First-principles data

Calculations on iron hemiboride (I4/mcm) (FM ordering) with DFT (LDA) (remark: doubtful) yield a density of states within about 0.4 eV of the Fermi energy of 1.087 states/eV per atom. Calculations on Ga4Al2Sb2PN3 (Pm) with DFT-PBEsol yield a density of states within about 0.4 eV of the Fermi energy of 0.224 states/eV per atom. With revPBE+D3(BJ), we obtain for CuMgSe2 (P-6m2) (fixed CuMgS2 cell) a density of states within about 0.4 eV of the Fermi energy of 0.371 states/eV per atom. Calculations on TiPt3Al8 (C222) (fixed TiCu3Al8 cell) with DFT-PBE yield a density of states within about 0.4 eV of the Fermi energy of 0.475 states/eV per atom. With DFT-PBE, we obtain for Ti5VC6 (C2/m) a density of states within about 0.4 eV of the Fermi energy of 0.252 states/eV per atom. Calculations on MnFeNi6 (P4/mmm) (-0.8% (001) biaxial strain) with DFT (LDA) yield a density of states within about 0.4 eV of the Fermi energy of 1.040 states/eV per atom, a spin polarization near EF of -8.91 %, a largest local magnetic moment (spin contribution) of 2.791 μ_B, a ΔE vs. the undeformed cell of 1.347 meV per atom and a mean in-plane normal stress in the tension-positive convention of -2.626 GPa. Calculations on TiIrO4 (Pmmm) with DFT-PBE yield a density of states within about 0.4 eV of the Fermi energy of 0.266 states/eV per atom. With vdW-DF-cx, we obtain for RuCoSi4 (R-3m) (external pressure of 4 GPa) a density of states within about 0.4 eV of the Fermi energy of 0.385 states/eV per atom. With DFT (LDA), we obtain for Nb3MoS8 (Cm) (+1.2% biaxial strain in the (100) plane) a density of states within about 0.4 eV of the Fermi energy of 0.526 states/eV per atom. With DFT-PBE, we obtain for MnFe2Ge (R-3m) (+3% (0001) biaxial strain, out-of-plane dimension fixed) (remark: doubtful) a density of states within about 0.4 eV of the Fermi energy of 0.852 states/eV per atom, a largest local magnetic moment (spin contribution) of 2.633 μ_B, a ΔE vs. the undeformed cell of 30.74 meV per atom and a mean in-plane normal stress in the tension-positive convention of 13.06 GPa. With DFT (r2SCAN), we obtain for W2MoS9 (Cmmm) (at 2 GPa) a density of states within about 0.4 eV of the Fermi energy of 0.545 states/eV per atom. Calculations on HfVO4 (P2_1) with DFT (LDA) (remark: doubtful) yield a density of states within about 0.4 eV of the Fermi energy of 0.420 states/eV per atom, a spin polarization near EF of 90.09 % and a largest local magnetic moment (spin contribution) of 0.923 μ_B. Calculations on TaNbW2Se8 (P-6m2) (-1.5% [11-20] uniaxial strain, lateral dimensions fixed) with DFT-PBE yield a density of states within about 0.4 eV of the Fermi energy of 0.368 states/eV per atom. Calculations on TaNb2N3 (C2/m) (external pressure of 10 GPa) with DFT (r2SCAN) yield a density of states within about 0.4 eV of the Fermi energy of 0.361 states/eV per atom. Calculations on MnPdF4 (Cmmm) (spins alternating (001) planes) with DFT-PBEsol yield a density of states within about 0.4 eV of the Fermi energy of 0.688 states/eV per atom, a largest local magnetic moment (spin contribution) of 3.256 μ_B and a total energy relative to the ferromagnetically initialized calculation of 318.9 meV per Mn atom. Calculations on NbW3S8 (P-6m2) (-3% biaxial strain in the (0001) plane, other dimensions held) with PBE+D3(BJ) yield a density of states within about 0.4 eV of the Fermi energy of 0.194 states/eV per atom, a ΔE vs. the undeformed cell of 31.10 meV per atom and a mean in-plane normal stress in the tension-positive convention of -9.812 GPa.